Calculated properties

Compound, Symmetry, Theory, Result
Fe2VGa, Fm-3m, r2SCAN, average Bader charge of Fe -0.34 e; average Bader charge of V 0.85 e; average Bader charge of Ga -0.18 e
ScAu2Si, No. 63, r2SCAN, average Bader charge of Sc 1.68 e; average Bader charge of Au -0.96 e; average Bader charge of Si 0.24 e
Y4SnTe2Se, No. 10, r2SCAN+rVV10, average Bader charge of Y 1.68 e; average Bader charge of Sn -2.07 e; average Bader charge of Te -1.49 e; average Bader charge of Se -1.65 e
Ba3Ga2Sn2, Immm, r2SCAN, average Bader charge of Ba 1.20 e; average Bader charge of Ga -0.56 e; average Bader charge of Sn -1.24 e